Simulation summary

compound	space group	system	method	result
CeReB4	Pbam	(010) surface, ending in 2 B over Ce	DFT (r2SCAN)	perpendicular relaxation of the outermost boron atoms away from the slab's central plane -0.14 Å
PdMgY(10-10)	No. 189	top layer Y, then Pd	DFT (r2SCAN)	perpendicular relaxation of the outermost yttrium atoms away from the slab's central plane -0.19 Å
ZrGd2O5(100)	No. 63	top layer ZrGd2O5, then ZrGd2O5	DFT (r2SCAN)	perpendicular relaxation of the outermost gadolinium atoms away from the slab's central plane 0.01 Å; perpendicular relaxation of the outermost zirconium atoms away from the slab's central plane -0.27 Å
WMg3O6(11-20)	No. 148	top layer a half-occupied layer of Mg, then O	DFT (r2SCAN)	perpendicular relaxation of the outermost magnesium atoms away from the slab's central plane -0.48 Å
K4B10O19H4(110)	No. 15	top layer a half-occupied layer of O, then H, O (out of B2O5), B (out of KB2OH), O (out of 3 O), a half-occupied layer of B, 2 O (out of 3 O), KBOH (out of KB2OH), B2O4 (out of B2O5), BH, B, a half-occupied layer of O and K2BO3	DFT (r2SCAN)	perpendicular relaxation of the outermost oxygen atoms away from the slab's central plane 0.27 Å
GaCu2F6(101)	No. 58	top layer F, then CuF	DFT (r2SCAN)	perpendicular relaxation of the outermost fluorine atoms away from the slab's central plane -0.35 Å
Zr3Sr5F22(011)	No. 18	top layer F, then 2 F, F and F	DFT (r2SCAN)	perpendicular relaxation of the outermost fluorine atoms away from the slab's central plane -0.45 Å
SrCaNiP2O8(01-1)	No. 2	top layer 2 O, then O	r²SCAN+U	perpendicular relaxation of the outermost oxygen atoms away from the slab's central plane -0.09 Å
Zr6C2O3N(10-1)	No. 12	top layer Zr6C2O3N, then Zr6C2O3N	DFT (r2SCAN)	perpendicular relaxation of the outermost oxygen atoms away from the slab's central plane 0.01 Å; perpendicular relaxation of the outermost carbon atoms away from the slab's central plane 0.13 Å; perpendicular relaxation of the outermost nitrogen atoms away from the slab's central plane 0.08 Å
B20 FeGe	P213	(110) surface, ending in Ge over Ge and Fe	DFT (r2SCAN)	perpendicular relaxation of the outermost germanium atoms away from the slab's central plane 0.06 Å
Ba2MnP2O8(001)	No. 14	top layer O, then Ba and PO2	r²SCAN+U	perpendicular relaxation of the outermost oxygen atoms away from the slab's central plane 0.03 Å
CaKBr3(010)	No. 62	top layer a half-occupied layer of KBr, then Br	r²SCAN+rVV10	perpendicular relaxation of the outermost potassium atoms away from the slab's central plane -0.25 Å; perpendicular relaxation of the outermost bromine atoms away from the slab's central plane 0.10 Å
In3Co(001)	No. 136	top layer In, then CoIn	DFT (r2SCAN)	perpendicular relaxation of the outermost indium atoms away from the slab's central plane -0.12 Å
HgZnS2	P-4m2	(112) surface, ending in S over HgZn	DFT (r2SCAN)	perpendicular relaxation of the outermost sulfur atoms away from the slab's central plane 0.12 Å
Te3SeO8(001)	No. 2	top layer O, then Se	r²SCAN+rVV10	perpendicular relaxation of the outermost oxygen atoms away from the slab's central plane -0.04 Å
VInZnF6(001)	No. 5	top layer a half-occupied layer of In, then 3 F	r²SCAN+U	perpendicular relaxation of the outermost indium atoms away from the slab's central plane -0.41 Å